Simulation summary

Formula  System  Method  Remark  Result
α-cristobalite SiO2(101) with 4.9 Q³ silanols/nm²  Si atom (in a molecule with no bond to the surface; bonded to O and 3 C) of intact adsorbed SiMe3(OEt), coverage 0.61 per nm²  PBEsol ΔSCF on r2SCAN+rVV10 geometries  its lab check passed, but had no case like this  binding energy E_b of the silicon 2p3/2 level with respect to the vacuum level of the surface without adsorbates (calibrated to one measured line) 106.35 eV; Si 2p3/2 relative binding energy (substrate line set to zero) -2.05 eV
Si(100)-(2×1) slab with one OH at the same end of every dimer in a row and one H at the opposite end  surface Si atom (bonded to O and 2 Si, and to C of the adsorbate; 1.4 Å below the adsorbate-free surface's top heavy atom) beside reacted C2H4 (inserted into a surface Si-Si bond), coverage 0.85 per nm²  HSE06 ΔSCF on r2SCAN+rVV10 geometries  other products may be lower  binding energy E_b of the silicon 2p3/2 level with respect to the vacuum level of the surface without adsorbates (calibrated to one measured line) 104.76 eV; Si 2p3/2 relative binding energy (substrate line set to zero) 1.07 eV
bare CoSi2(111), ending in a Si-Co-Si trilayer  surface Si atom (bonded to 3 Co and 3 Si, and to Cl of the adsorbate; 0.1 Å below the adsorbate-free surface's top heavy atom) beside reacted AlMe2Cl (split into CH3AlCl (on Co and Si) and CH3 (on Si)), coverage 0.91 per nm²  r2SCAN ΔSCF on r2SCAN+rVV10 geometries  its lab check passed, but had no case like this; other products may be lower  Fermi-referenced Si 2p3/2 XPS binding energy calibrated to a single measured peak 99.49 eV; Si 2p3/2 relative binding energy (substrate line set to zero) 0.10 eV; Si 2p3/2 CLS in the initial-state approximation, relative to the substrate peak 0.25 eV; screening component of the substrate-referenced silicon 2p3/2 binding-energy shift -0.15 eV
clean β-Si3N4(0001) surface  surface Si atom (bonded to 3 N, and to O of the adsorbate; 0.3 Å below the adsorbate-free surface's top heavy atom) beside intact adsorbed acetylacetone (enol), coverage 0.67 per nm²  HSE06 ΔSCF on r2SCAN+rVV10 geometries  its lab check passed, but had no case like this; the surface is metastable, as it has a lower form; at best metastable, as a reacted form is lower  binding energy E_b of the silicon 2p3/2 level with respect to the vacuum level of the surface without adsorbates (calibrated to one measured line) 107.99 eV; Si 2p3/2 relative binding energy (substrate line set to zero) 1.17 eV
clean (010)-oriented NiSi surface (Pnma convention, b shorter than a and c)  surface Si atom (bonded to 4 Ni and Si, and to Br of the adsorbate; 0.1 Å above the adsorbate-free surface's top heavy atom) beside reacted SiBr4 (split into Br3Si (on Ni and Si) and Br (on Si)), coverage 0.89 per nm²  RPBE ΔSCF on r2SCAN+rVV10 geometries  its lab check passed, but had no case like this; the thin slab distorts; the surface is metastable, as it has a lower form; other products may be lower  Fermi-referenced Si 2p3/2 XPS binding energy calibrated to a single measured peak 99.83 eV; Si 2p3/2 relative binding energy (substrate line set to zero) 0.16 eV